First-principles data

trigonal KSrCu in P-3m1, trigonal by DFT (PBEsol) => mass density 2.54 g cm⁻³, electronic density of states at the Fermi level N(EF) 0.66 per eV per atom
orthorhombic AgOsO2Cl2 in Amm2, orthorhombic by r2SCAN meta-GGA => mass density 6.18 g cm⁻³, cohesive energy Ec 4.03 eV per atom, electronic density of states at the Fermi level N(EF) 0.22 per eV per atom
Cu2As in P4/nmm by r2SCAN meta-GGA => mass density 8.00 g cm⁻³, E_hull (compound itself excluded from the hull) 14 meV/atom, cohesive energy Ec 3.54 eV per atom, electronic density of states at the Fermi level N(EF) 0.32 per eV per atom
ZrTaCN in P4/mmm by r2SCAN meta-GGA => mass density 10.68 g cm⁻³, cohesive energy Ec 7.74 eV per atom, electronic density of states at the Fermi level N(EF) 0.32 per eV per atom
tetragonal Cs3Rh6Bi2As4 in I4/mmm, tetragonal by r2SCAN meta-GGA => mass density 7.43 g cm⁻³, E_hull (compound itself excluded from the hull) 3 meV/atom, cohesive energy Ec 3.99 eV per atom, electronic density of states at the Fermi level N(EF) 0.31 per eV per atom
monoclinic K2Ti4O9 in C2/m, monoclinic by r²SCAN+rVV10 => mass density 3.50 g cm⁻³, E_hull (compound itself excluded from the hull) 1 meV/atom, cohesive energy Ec 6.31 eV per atom
orthorhombic V2O5 in Cmcm, orthorhombic by r²SCAN+rVV10 => mass density 3.94 g cm⁻³, E_hull (compound itself excluded from the hull) 131 meV/atom, cohesive energy Ec 5.81 eV per atom; vs experiment: V2O5 (Pmmn): density 3.357 g/cm³, cohesive energy 5.68 eV per atom (atomization enthalpy at 298 K, from measured heats, thermochemical cycle)
Ti3InB4 in P-6m2 by r2SCAN meta-GGA => mass density 5.58 g cm⁻³, cohesive energy Ec 6.06 eV per atom, electronic density of states at the Fermi level N(EF) 0.261 per eV per atom
SmBiV2O8 in Pmma, no spin by r2SCAN meta-GGA => mass density 5.75 g cm⁻³
monoclinic ZrTiS4 in P2/m, monoclinic by r²SCAN+D4 => mass density 3.47 g cm⁻³, E_hull (compound itself excluded from the hull) 24 meV/atom
triclinic Al(SCN)S in P-1, triclinic by r²SCAN+rVV10 => mass density 2.22 g cm⁻³, cohesive energy Ec 4.97 eV per atom
monoclinic Cd(NO3)Br in Pc, monoclinic by r²SCAN+rVV10 => mass density 4.22 g cm⁻³, E_hull (compound itself excluded from the hull) 42 meV/atom, cohesive energy Ec 3.39 eV per atom
orthorhombic Hf3ZrH4 in Cmmm, orthorhombic by r2SCAN meta-GGA => mass density 10.43 g cm⁻³, E_hull (compound itself excluded from the hull) 5 meV/atom, cohesive energy Ec 4.72 eV per atom, electronic density of states at the Fermi level N(EF) 0.37 per eV per atom
monoclinic ZnSe9 in C2, monoclinic by r²SCAN+rVV10 => mass density 5.17 g cm⁻³, E_hull (compound itself excluded from the hull) 59 meV/atom, cohesive energy Ec 2.71 eV per atom
orthorhombic BaTb2ZnO5 in Pnma, orthorhombic by r2SCAN meta-GGA => mass density 7.94 g cm⁻³, E_hull (compound itself excluded from the hull) -18 meV/atom
TlHg2InTe4 in I-42m by r²SCAN+rVV10 => mass density 7.62 g cm⁻³, cohesive energy Ec 2.26 eV per atom, electronic density of states at the Fermi level N(EF) 0.097 per eV per atom
tetragonal CsMgBi in P4/nmm, tetragonal by r²SCAN+rVV10 => mass density 5.40 g cm⁻³, cohesive energy Ec 2.36 eV per atom
tetragonal CaPdBN in P4/nmm, tetragonal by r2SCAN meta-GGA => mass density 5.28 g cm⁻³, E_hull (compound itself excluded from the hull) 11 meV/atom, cohesive energy Ec 5.33 eV per atom, electronic density of states at the Fermi level N(EF) 0.09 per eV per atom
ThRhSb in P63mc by r2SCAN meta-GGA => mass density 10.64 g cm⁻³, E_hull (compound itself excluded from the hull) 85 meV/atom, cohesive energy Ec 5.73 eV per atom, electronic density of states at the Fermi level N(EF) 0.18 per eV per atom
cubic Cu7Al in Fm-3m, cubic by r2SCAN meta-GGA => mass density 8.32 g cm⁻³, E_hull (compound itself excluded from the hull) 9 meV/atom, cohesive energy Ec 3.95 eV per atom, electronic density of states at the Fermi level N(EF) 0.25 per eV per atom
tetragonal Ba3Zr2Se3S4 in I4/mmm, tetragonal by r²SCAN+rVV10 => mass density 4.78 g cm⁻³, cohesive energy Ec 5.41 eV per atom
orthorhombic Y3AsS2 in Immm, orthorhombic by r2SCAN meta-GGA => mass density 5.03 g cm⁻³, E_hull (compound itself excluded from the hull) -1 meV/atom, electronic density of states at the Fermi level N(EF) 0.37 per eV per atom
MgCu2Al in Fm-3m by r2SCAN meta-GGA => mass density 5.37 g cm⁻³, E_hull (compound itself excluded from the hull) 53 meV/atom, cohesive energy Ec 3.46 eV per atom, electronic density of states at the Fermi level N(EF) 0.22 per eV per atom
cubic CaCr2Al20 in Fd-3m, cubic by r2SCAN meta-GGA => mass density 3.05 g cm⁻³, E_hull (compound itself excluded from the hull) 6 meV/atom, cohesive energy Ec 3.63 eV per atom, electronic density of states at the Fermi level N(EF) 0.34 per eV per atom